Computed values

wet-chemical oxidation of the silicon–germanium bond in SiH2(OH)–GeH3 (SiGe cluster model) by aqueous peracetic acid, microsolvated by 3 additional H2O, c(etchant) = 1 mol/L, oxidation in multiple steps by r²SCAN-D4/SMD//B3LYP-D4 (remark: this method missed its lab check; ωB97M-V's barriers for Ge and SiGe are far above those from measured etch rates) → Gibbs energy barrier at 25 °C (largest rise from the reactants or any minimum reached first) 57.3 kJ/mol, log10 of the Eyring rate per bond in s⁻¹ (25 °C, 1 mol/L of etchant) 2.8
a free-standing (001) film of 6 cation layers cut from polar orthorhombic (Pca21) Hf0.5Zr0.5O2, polar axis c, Hf and Zr in alternate planes, in-plane lattice relaxed, with areas as cut, with 1 × (OH⁻ added on the positive face and H⁺ added on the negative face) per 26 Å² cell by r²SCAN+rVV10 (remark: not checked against measurements) → surface energy (mean of both faces, relative to the crystal and free H2O at 0 K) 1.43 J/m2, energy relative to the bulk monoclinic (P21/c) phase and free H2O at 0 K 432.3 meV per cation, energy of the crystal that it was cut from relative to the bulk monoclinic (P21/c) phase 39.3 meV per cation
otherwise H-passivated Ge(001)-2×1 surface, reaction Cl* + H* → HCl(g) (recombinative desorption; both atoms leave one Ge atom) with both atoms from the first of two neighbouring top atoms that aren't dimerised (GeH-Cl and SnH-H), cell cross-section 2.56 nm² parallel to the surface by HSE06-D3(BJ)//r²SCAN+rVV10 (remark: not checked against measurements) → reaction energy (to the separated products) 1.26 eV, reaction energy (to the adsorbed products, before desorption) 1.02 eV, desorption energy of the gaseous product 0.24 eV
e + RuF2(CO) → CO + RuF2+ + 2e (dissociative ionization, gas phase) by CCSD(T)//ωB97X-D3(BJ) (remark: not checked against measurements) → thermochemical threshold energy at 0 K 11.42 eV
reaction Ru(Me-amd)2(CO)* → Ru(Me-amd)2* + CO* on Ru(10-11), Me-amd: N,N'-dimethylacetamidinate by rev-vdW-DF2 → Ru-C distance in the transition state (breaking bond) 2.80 Å, magnitude of the transition state's imaginary frequency (rigid slab) 145 cm-1, net Bader charge on the adsorbate in the transition state -0.95 e, zero-point correction to the forward barrier -0.03 eV
post-reaction complex for the gas-phase ligand metathesis BBr3 + Zn(C2H5)2 → BBr2CH2CH3 + Zn(C2H5)Br, in the singlet electronic state by ωB97X-D3(BJ) → Zn-Br distance (bond that the reaction forms) 2.57 Å, Zn-Br Mayer bond order (bond that the reaction forms) 0.46
non-crystalline Si3N4 with 4.3 surface NH2 and 4.3 surface NH per square nanometer, tricarbonyl(trimethylenemethane)ruthenium adsorbed on a full inhibitor layer of 1,2,4-triazole (bound by triazole + NH2* → C2H2N3* + NH3; 3.4 per nm²), less one molecule per cell,, cell footprint 1.16 nm² by transition-state theory on optB88-vdW//r²SCAN+rVV10 (remark: not checked against measurements; one patch of a glass that a learned potential made; the slab has a lower form; with estimated vibrations) → Arrhenius activation energy of molecular desorption (250 °C) 0.85 eV, log10 of the rate constant of molecular desorption in s⁻¹ (150 °C) 7.4, log10 of the rate constant of molecular desorption in s⁻¹ (250 °C) 9.4, log10 of the rate constant of molecular desorption in s⁻¹ (350 °C) 10.7
pristine amorphous InGaZnO4, reaction SiH2Cl2 → SiH2Cl* + Cl* (dissociative adsorption), calculated in a cell of 1.16 square nanometers by r²SCAN+rVV10 (remark: not checked against measurements; one patch of a glass that a learned potential made) → reaction energy (from the separated reactants to the product) -2.64 eV, reaction energy (from the separated reactants to the product, at the best site found) -2.94 eV
β-Ga2O3 (space group No. 12), Mg_Ga defect, charge 0, spin 1/2, on the Ga site with 6 O at a mean 2.00 Å, about C1 symmetry, nucleus: Ga with 6 O at 1.93 to 2.09 Å, 2.09 Å from the atom with the most spin by r²SCAN on HSE06 geometries → quadrupole coupling eQVzz/h of ⁶⁹Ga 16.9 MHz, net spin on the atom (in its Voronoi cell) -0.006 electrons
clean TiN(100) versus NH2/NH-terminated amorphous Si3N4 (4.3 and 4.3 nm⁻², respectively), initial uptake of (1-ethyl-1,4-cyclohexadiene)(ethylbenzene)ruthenium after the inhibitor bis(dimethylamino)dimethylsilane (100 Pa; a layer with a one-molecule gap in each cell wherever it stays), precursor gas at 10 Pa by transition-state theory on r²SCAN+rVV10 (no better than guessing on published processes) (remark: this method missed its lab check on sticking probabilities; first steps on ideal surfaces, not a film's selectivity; one patch of a glass that a learned potential made; the slab has a lower form; this approach missed its lab check on selectivity; uptake on Si3N4 is rough; uptake on TiN(100) is rough) → log10 of the uptake rate on TiN(100) over that on Si3N4 (250 °C) 13.3, log10 of the uptake rate on TiN(100) over that on Si3N4 (350 °C) 6.2
gaseous HfF4(OMe2)⁺, doublet, in loosely held pieces, cation of: (dimethyl ether)tetrafluorohafnium by ωB97X-D3(BJ) → zero-point energy 2.331 eV
Si(110), with one H on each top Si atom, aniline adsorbed, 1.25 nm² cell by optB88-vdW//r²SCAN+rVV10 (remark: not checked against measurements) → molecular adsorption energy (negative if bound) -0.61 eV
S at the Σ3 (112)[1-10] symmetric tilt grain boundary in fcc Rh, substituting on the most open Rh site, one solute atom per 0.71 nm² by r²SCAN (remark: this method missed its lab check) → segregation energy from a substitutional site in bulk Rh (negative if bound) -0.64 eV
gaseous MoMe(CO)2⁺, triplet, cation of: dicarbonyl(methyl)molybdenum by PBE0-D3(BJ)//ωB97X-D3(BJ) (remark: the singlet is spin-contaminated, so the true gap is probably about twice this) → electronic energy of the singlet relative to the triplet 0.30 eV
W (space group No. 229), Cr_W defect by r²SCAN (remark: the same calculation in PBEsol missed its lab check) → isotropic principal value of the elastic dipole (positive if it expands the crystal) -7.6 eV
an adlayer of OH on Sc/Si-terminated ScSi(010) (axes c < a < b), 1.16 nm² cell by rev-vdW-DF2 (remark: not checked against measurements; lies above a mixture of thinner and denser layers in rev-vdW-DF2) → mean formation energy per adsorbate (5.2 per nm², against H2O(g) and H2(g)) -1.69 eV